{"compound": "underdense amorphous InGaZnO4 of density 5.24 g/cm³", "system": "O atom (bonded to 2 In and 1 Ga at 1.83 to 2.13 Å) (the lower in coupling of 2 such), defect-free, quenched sample 1", "method": "DFT-r2SCAN", "remark": "such values missed their lab check; a learned potential made the glass", "¹⁷O quadrupolar coupling constant C_Q [MHz]": 4.24, "asymmetry parameter of the nuclear quadrupole interaction": 0.86}